| formula | space group | theory | remark | result |
|---|---|---|---|---|
| Ti2AlN | R3m | r²SCAN | - | average QTAIM atomic volume of Ti 10.4 Å³; average QTAIM atomic volume of Al 20.4 Å³; average QTAIM atomic volume of N 11.1 Å³ |
| Ag$_{4}$AlZn$_{4}$ | I4/mmm | r²SCAN | - | interband ε$_{2}$ at 0.5 eV 53; interband ε$_{2}$ at 0.75 eV 64; interband ε$_{2}$ at 1 eV 41; interband ε$_{2}$ at 1.25 eV 29; interband ε$_{2}$ at 1.5 eV 23; interband ε$_{2}$ at 2 eV 18 |
| Ca$_{3}$Mg$_{7}$Pt$_{4}$ | C2/m | r²SCAN | metallic, and in good metals electrons carry most of the heat | K/G 2.39; speed of sound (longitudinal) 4.08 km s⁻¹; shear sound velocity 2.12 km s⁻¹; average sound velocity 2.37 km s⁻¹; Debye temp. 254 K; lower limit of lattice thermal conductivity 0.60 W/m-K |
| InNSc$_{2}$Ti | P4/mmm | r²SCAN | - | ε$_{1}$ at 633 nm 13; imaginary permittivity ε″ at 633 nm 19 |
| AgPd$_{14}$Pt | Amm2 | r²SCAN | - | plasma frequency ω$_{p}$ 4.69 eV; v$_{F}$,rms 3.24 ×10⁵ m/s; ρλ 9.33 ×10⁻¹⁶ Ω m²; lowest Drude plasma frequency 4.26 eV; ω$_{p}$,max 4.98 eV; product of resistivity and electron mean free path along the most favourable axis 8.59 ×10⁻¹⁶ Ω m² |
| Ba3In2Ga3 | P63/mmc | r²SCAN | - | number of electrons in occupied 4s states per Ga atom 1.1; band center ε_4s − E$_{F}$ of occupied Ga states -6.42 eV; number of electrons in occupied 4p states per Ga atom 2.6; band center ε_4p − E$_{F}$ of occupied Ga states -2.69 eV |
| In$_{4}$Pd$_{5}$Zn | P4/mmm | r²SCAN | - | L* (CIELAB colour) 73; color coordinate a* 15; colour coordinate b* 7; chroma C* 16 |
| H$_{3}$NaSSe | C2/m | r2SCAN+rVV10 | - | effective mass of electrons 0.45 mₑ |
| Co7P4 | P-6m2 | r²SCAN | - | formation energy from the elements -0.40 eV/atom |
| CoF$_{6}$K$_{3}$ | C2/m | HSE06 | - | calculated band gap 4.18 eV |
| Co$_{5}$Cr$_{3}$ | Cmmm | r²SCAN | - | volume 11.6 Å³/atom |
| Ca4Au3As | I4/mmm | r²SCAN | - | worst-axis resistivity scaling figure of merit ρ$_{0}$ × λ 18.6 ×10⁻¹⁶ Ω m² |
| NbNi15Ge4 | P4/mmm | r²SCAN | - | L* (CIELAB colour) 84; color coordinate a* 1; colour coordinate b* 6; chroma C* 6 |
| Ba$_{8}$In$_{2}$P | C2/m | r²SCAN | - | principal EFG component V$_{zz}$ at the In site 12.8 ×10²¹ V/m²; (V$_{xx}$ − V$_{yy}$)/V$_{zz}$ at the In site 0.27; In NQCC (absolute value) 239 MHz; highest pure quadrupole resonance frequency of indium 39.6 MHz; principal EFG component V$_{zz}$ at the P site -0.60 ×10²¹ V/m²; (V$_{xx}$ − V$_{yy}$)/V$_{zz}$ at the P site 0.93 |
| EuKO$_{8}$W$_{2}$ | C2/c | r²SCAN | - | E$_{hull}$ 0.0 meV per atom; atomization energy per atom 6.09 eV/atom; density 7.01 g/cm3; spin-orbit-corrected formation energy per atom -2.616 eV/atom |
| AuPd$_{3}$Sr$_{4}$ | Pmm2 | r²SCAN | - | ε$_{1}$ at 633 nm -1.3; imaginary permittivity ε″ at 633 nm 14 |
| Ba3Zn4Ga4 | Immm | r²SCAN | - | formation energy from the elements -0.37 eV/atom |
| LiMnNaO$_{3}$ | C2/m | r2SCAN+U | - | electron effective mass along an axis tilted 10 degrees from [10−1] 1.4 mₑ; effective electron mass in the b direction 4.4 mₑ; electron effective mass along an axis tilted 13 degrees from [101] 6.6 mₑ |
| As$_{2}$CHf$_{4}$N | P-3m1 | r²SCAN | - | nearest-neighbour Hf–N distance 2.31 Å; nearest-neighbour Hf–C distance 2.33 Å; nearest-neighbour Hf–As distance 2.69 Å |
| CuCr4RhSe8 | F-43m | r²SCAN | - | average QTAIM atomic volume of Cu 15.0 Å³; average QTAIM atomic volume of Cr 10.7 Å³; average QTAIM atomic volume of Rh 20.8 Å³; average QTAIM atomic volume of Se 25.6 Å³ |
| CaK$_{2}$O$_{7}$P$_{2}$ | P2$_{1}$/c | r²SCAN | - | number of electrons in occupied 3p states per K atom 6.0; DOS-weighted average of E − E$_{VBM}$ over occupied K 3p states -11.41 eV; number of electrons in occupied 3p states per P atom 1.1; DOS-weighted average of E − E$_{VBM}$ over occupied P 3p states -4.77 eV; number of electrons in occupied 2p states per O atom 5.1; DOS-weighted average of E − E$_{VBM}$ over occupied O 2p states -2.44 eV |
| Ga$_{2}$InLaPd$_{2}$ | P-3m1 | r²SCAN | - | plasma frequency ω$_{p}$ 5.07 eV; v$_{F}$,rms 5.74 ×10⁵ m/s; ρλ 12.0 ×10⁻¹⁶ Ω m²; lowest Drude plasma frequency 3.74 eV; ω$_{p}$,max 5.62 eV; product of resistivity and electron mean free path along the most favourable axis 10.2 ×10⁻¹⁶ Ω m² |
| Ni3Pd2AuSe8 | R3m | r²SCAN | - | principal EFG component V$_{zz}$ at the Ni site -1.14 ×10²¹ V/m²; (V$_{xx}$ − V$_{yy}$)/V$_{zz}$ at the Ni site 0.47; Ni NQCC (absolute value) 4.48 MHz; highest pure quadrupole resonance frequency of nickel 2.32 MHz |
| Tl2Ra2Ca3Cu4O12 | I4/mmm | r2SCAN+U | - | abs(m$_{spin}$) on Cu (SOC) 0.55 μB |